Computed values

C6H7IN2S (P-1, #2)
functional: r²SCAN+rVV10
average Bader charge of C: 0.23 e
average Bader charge of H: 0.28 e
average Bader charge of N: -1.33 e
average Bader charge of S: 0.00 e
average Bader charge of I: -0.69 e